First-principles data

cubic Cd24Be7SnSe32 (space group P-43m) was studied in DFT (PBEsol), where its net spin moment equals 0.00 μ_B/atom.